DFT results

Compound  Symmetry  System  Functional  Remark  Result
amorphous GaF3 model  -  reaction Ga(Me2amd)3* → Ga vacancy + Ga(Me2amd)3(g) (Me2amd = N,N'-dimethylacetamidinate) at a top Ga atom (originally bonded to 5 F), A = 1.39 nm² per surface cell  rev-vdW-DF2//r2SCAN+rVV10  not checked against measurements; a state may be metastable; crowded by its periodic images; one site of one small amorphous model  energy required for desorption of the etch product 3.61 eV
cubic Y2O3  Ia-3  Cl on O's site, net spin 0 μB at charge +1 and 1 μB at charge 0  HISS  -  ΔQ (+1/0) 2.78 amu^½ Å; largest single-atom relaxation between charge states +1 and 0 0.14 angstrom
zinc blende Zn0.67Mg0.33O with Zr on 4.17% of the cation sites and compensating vacancies on 4.17% of the cation sites  -  stress-free, one quasi-random Zn28Mg16Zr2O48 cell  HSE06 on r2SCAN+rVV10 geometries  not checked against measurements  VBM position with the wurtzite VBM as zero, anion-aligned 0.27 eV; conduction band minimum relative to that of the wurtzite phase, anion-aligned -0.15 eV
Ga2O3 with an amorphous structure  -  Ga atom (bonded to 5 O; 3.72 Å from the defect) at an O vacancy (charge +2; the missing O was bonded to 2 Ga; nearest metals Ga at 2.5 Å, Ga at 2.9 Å, Ga at 3.2 Å, Ga at 3.4 Å and Ga at 3.6 Å)  LAK on r2SCAN geometries  such values missed their lab check; a learned potential made the glass; includes a lasting rearrangement of the glass; the sign means little, as η is near 1  NQCC C_Q for Ga-71 -19.3 MHz